First-principles data

With r²SCAN, we obtain for He trapped at a vacancy of Al in titanium aluminum nitride (TiAlN2) in I41/amd (He (neighbours: 6 N, 4 Al), Ti-on-Al antisite) (remark: not checked against measurements; the lone vacancy reconstructs, with one Ti atom moved from its own site to a site of Al) an interstitial He–vacancy binding energy without zero-point correction (positive = attractive) of 3.98 eV and an interstitial He–vacancy binding energy including zero-point energy (positive = attractive) of 4.03 eV.
Calculations on a single Sc_Ir defect on a site 0.7 Å under the stepped (211) surface of Ir with rev-vdW-DF2 (remark: this method missed its lab check on pure metals) yield a substitution energy of Sc for Ir relative to bulk Sc and bulk Ir of -3.04 eV and a ΔE_seg (this site minus the equivalent site at 4.6 Å depth) of -1.06 eV.
Calculations on initially bare hexagonal La2O3(0001) after adsorption of 7.5 HCl per nm² (1.20 nm² supercell) with r²SCAN+rVV10 (remark: a rebuilt layer, which a real surface needn't reach) yield an E_VBM − E_vac for the upper half of the slab of -6.78 eV and a LUMO level of the upper half of the slab relative to vacuum of -2.18 eV.
Calculations on an O atom (bonded to 1 Ga and 2 Zn; 3.88 Å from the defect) at interstitial H (charge -1; as H on metal; nearest metals Zn at 1.6 Å, Zn at 1.8 Å, Ga at 2.5 Å, Zn at 3.1 Å and In at 3.2 Å) in amorphous oxide with a metal composition of In:Ga:Zn = 1:3:6 with HSE06 on r²SCAN geometries (remark: such values missed their lab check; a learned potential made the glass; usually not the lowest form at this charge) yield a ¹⁷O NMR quadrupolar coupling parameter C_Q of -4.70 MHz.
Calculations on B replacing the dangling-bond Si (backed by two Si and one O) near SiO2 on Si(001) (d_int = 1.3 Å (in Si, from interface #1)) with HSE06 (remark: one site in one model; shallow levels aren't counted) yield a single stable charge state over the full range of EF in the Si gap of 0.00 e.
With transition-state theory on r²SCAN+rVV10, we obtain for the reaction Si-C + CH3OH → Si-OCH3 + H-C of one molecule with one Si-C bond in H-free a-SiO_xC_y with 9 at.% C (cell composition Si42C10O64) (for a single site chosen for its low-energy transition state, bond length 2.05 Å, the Si under attack bound to 2 O and 2 C and the departing C to 4 Si, Si–C–Si angles to the bond 100°, 101° and 113°) (remark: not checked against measurements; the glass is a bond-switching model; may be several orders of magnitude too high; no tunnelling or back reaction) a log₁₀ of the elementary-step rate constant in s⁻¹ once the molecule has reached the bond, at 25 °C of -2.1 and a lg r at 25 °C (reaction frequency r per bond in s⁻¹, gas uptake equilibrated at 1 bar) of -2.1.
With PBEsol, we obtain for a 3-atom Mg cluster on bare monoclinic HfO2(-111) (unreacted with the surface) (remark: the same calculation in r2SCAN+rVV10 missed its lab check) an E(heaped or upright) − E(flat-lying) of 0.69 eV.
With PBEsol, we obtain for the band of the skeletal bend at Mo bonded to Cl and three O (mixed with the skeletal bend at Ga bonded to three As and O; one mode per cell) at the reacting site after the step O-H* + MoO2Cl2 → O-MoO2Cl* + HCl on GaAs(110) with 1 ML OH atop surface Ga and 1 ML H atop surface As (one per site) (1.4 nm² surface cell) (remark: not checked against measurements; the product may have lower forms; rough, from few k-points) an IR band intensity per simulation cell (sum over both field directions parallel to the surface) of 27 km/mol.
With TASK, we obtain for an O vacancy near the interface of amorphous ZrO2 on amorphous SiO2 (2.7 Å into the amorphous SiO2 from interface 2, at a site bonded to 2 Si) (remark: one site in one model; not converged with the cell's size; the same calculation in HSE06 missed its lab check) an effective electron correlation energy, U_eff, of the defect in charge state +1 of -1.24 eV.
Calculations on an ordered monolayer of the phosphonic acid C11H26NO3P (R-PO(OH)2 → RPO3H* + ½ H2, R = 11-aminoundecyl) on bare Cu(100) (5.26 molecules per nm², 2 per cell) with BEEF-vdW on rev-vdW-DF2 geometries (remark: this kind of calculation missed its lab check; such changes were mostly too negative; a proton has passed between the heads, so the equation gives their average form) yield an overlayer-induced change in work function ΔW of -0.79 eV.
Calculations on the gas-phase protolysis transition state [ReF6···HN(CH3)2]‡ leading to Re(N(CH3)2)F5 + HF (on the S = 1/2 spin surface) with ωB97X-D3(BJ) yield a length of the Re-F bond being cleaved of 2.49 angstrom, a MBO of the breaking Re–F bond of 0.28, a length of the H-N bond being cleaved of 1.40 angstrom, a MBO of the breaking H–N bond of 0.27, a r_Re–N (forming bond) of 2.04 angstrom and a Mayer's bond order for the nascent rhenium-nitrogen bond of 0.97.
Calculations on a single Al atom adsorbed at the B step edge (triangular microfacet) of Pt(111) with transition-state theory on RPBE with PBEsol's prefactor (remark: the same calculation in r2SCAN+rVV10 missed its lab check on barriers; the program warned about an electronic state; the prefactor is assumed, and may be tenfold off) yield an interlayer mass-transport rate per path, exchange mechanism, downward, at 25 °C of 3.5e+07 s⁻¹, an interlayer mass-transport rate per path, exchange mechanism, downward, at 100 °C of 3.7e+08 s⁻¹, an interlayer mass-transport rate per path, exchange mechanism, downward, at 250 °C of 5.5e+09 s⁻¹ and an interlayer mass-transport rate per path, exchange mechanism, downward, at 400 °C of 2.4e+10 s⁻¹.